DFT results

Calculations on CaZn(AsO4)(OH) (space group P212121) with DFT (r2SCAN) yield a largest thickness-shear coupling k² of 0.3 %, a maximum e31,f of 0.14 C/m2 and a highest piezoelectric harvester figure of merit of 0.23 GPa.

With DFT (r2SCAN), we obtain for Mg2HfSnO6 (space group R3) (remark: without LO-TO splitting) a highest-frequency Γ mode without LO–TO splitting of 735 cm-1.

With DFT (r2SCAN), we obtain for Cu2SrGeS4 (space group P3_221) (300 K) a frequency ω at which the normalized cumulative κL reaches 50% of 37 cm-1 and a frequency ω at which the normalized cumulative κL reaches 90% of 61 cm-1.

With DFT (r2SCAN), we obtain for Ga2MgSiN4 (space group I-42m) a constant-volume specific heat (Cv, 298 K) of 0.523 J/(g K).

Calculations on Ba2CuO4 (space group I4/mmm) with DFT (r2SCAN) yield a mean Ba on-site force constant of 120 N/m, a mean Cu on-site force constant of 269 N/m and a mean O on-site force constant of 102 N/m.

Calculations on PdNa2C2 (space group P-3m1) with DFT (r2SCAN) yield a Fröhlich-model mass m* of valence-band holes of 1.5 m0 and a Fröhlich effective mass for electrons of 0.26 m0.

Calculations on NiCs2P2S6 (space group P2_1/c) with r2SCAN+rVV10 yield a calculated bandgap of 1.56 eV.

Calculations on ordered CdSe0.5S0.5 (space group P3m1) with DFT (r2SCAN) (remark: signs depend on the cell's orientation) yield a d33 (SHG) of -21.9 pm/V, a d31 (SHG) of 7.63 pm/V and a d22 (SHG) of -3.54 pm/V.

With HSE06 + SOC, we obtain for holes in alpha-SnSe (space group Pnma) a Seebeck coefficient α for a doping density of 1e+18/cm³ at room temperature of 477 μV K⁻¹, a Seebeck coefficient α for a doping density of 1e+19/cm³ at room temperature of 283 μV K⁻¹, a Seebeck coefficient α for a doping density of 1e+20/cm³ at room temperature of 123 μV K⁻¹ and a Seebeck coefficient α for a doping density of 1e+21/cm³ at room temperature of 28 μV K⁻¹.

Calculations on palladium silicide (space group I4/mmm) with DFT (r2SCAN) yield a maximum phonon energy of 47 meV.

With DFT (r2SCAN), we obtain for In2Ca5P6 (space group Pbam) (300 K) a median speed of heat-carrying phonons along the lowest-κ direction of 2.3 km s⁻¹ and a median τ of heat-carrying phonons along the direction of lowest κ of 14 ps.

Calculations on electrons in Mg2TeO5 (space group C2/c) with r2SCAN + SOC yield a Seebeck coefficient α for a doping density of 1e+18/cm³ at 900 K of -542 μV K⁻¹, a Seebeck coefficient α for a doping density of 1e+19/cm³ at 900 K of -345 μV K⁻¹ and a Seebeck coefficient α for a doping density of 1e+20/cm³ at 900 K of -163 μV K⁻¹.

With HSE06 + SOC, we obtain for electrons in delafossite ScAgO2 a maximum S²σ/τ at room temperature of 4.6 ×10¹⁰ W/(m K² s), a maximum S²σ/τ at 600 K of 18 ×10¹⁰ W/(m K² s) and a maximum S²σ/τ at 900 K of 44 ×10¹⁰ W/(m K² s).

Calculations on serrabrancaite (MnPO4·H2O) with r2SCAN+U and HSE06 yield a maximum polar-mode LO frequency ωLO of 3382 cm-1.

Calculations on TiAl3-type Ga3Nb with r2SCAN + SOC (remark: The undoped crystal's own electrons and holes change the coefficient by 10 μV/K or more up to 10²¹ per cm³ at 300 K, up to 10²¹ at 600 K and up to 10²¹ at 900 K, and the second set's often at heavier doping and lower temperature too. Those values, of which some even have their sign reversed, hang on the overlap, and on giving electrons and holes the same relaxation time. HSE06 gives these bands no gap) yield an undoped a-axis Seebeck coefficient at room temperature of 5 μV K⁻¹, an undoped a-axis Seebeck coefficient at 600 K of 16 μV K⁻¹, an undoped a-axis Seebeck coefficient at 900 K of 22 μV K⁻¹, a Seebeck coefficient Sc of the undoped material at room temperature of -21 μV K⁻¹, a Seebeck coefficient Sc of the undoped material at 600 K of -21 μV K⁻¹ and a Seebeck coefficient Sc of the undoped material at 900 K of -19 μV K⁻¹.

Calculations on Li2Sb (space group P-62c) with HSE06 + SOC yield an intrinsic carrier density at room temperature of 8.1e+20 per cm³, an intrinsic carrier density at 600 K of 8.2e+20 per cm³ and an intrinsic carrier density at 900 K of 8.3e+20 per cm³.